DFT results

SevenNet-l3i5 (machine-learned potential) run on CaRh2GaSi (space group I4mm), (100) surface, 4.1 Å film finished: γ_surf = 1.3 J/m^2
r²SCAN+SOC run on Y3Au2Zn (space group P4/mmm, no. 123), (110) slab, 12.6 Å thick finished: γ_surf = 1.1 J/m^2
PET-OMat-S (machine-learned potential) run on ScTaRuFe (space group F-43m, no. 216), (110) slab, 8.7 Å thick finished: γ_surf = 2.1 J/m^2
r2SCAN meta-GGA run on MgNi4P2 (space group R-3m, no. 166), (11-20) slab, 7.5 Å thick finished: γ_surf = 1.5 J/m^2
HSE06 hybrid DFT run on CsPbBiCl6 (space group P312, no. 149), (11-20) slab, 7.3 Å thick finished: γ_surf = 0.1 J/m^2
HSE06 hybrid DFT run on TaMn2Ge (space group Fm-3m, no. 225), (110) slab, 6.2 Å thick (remark: doubtful: it includes the strain energy of another functional's geometry) finished: γ_surf = 1.4 J/m^2
r²SCAN+rVV10 run on Fe3As (space group P6_3/mmc, no. 194), (0001) slab, 4.2 Å thick (remark: doubtful: it includes the strain energy of another functional's geometry) finished: γ_surf = 1.6 J/m^2
HSE06 hybrid DFT run on rock salt SrS, (110) slab, 4.2 Å thick finished: γ_surf = 0.7 J/m^2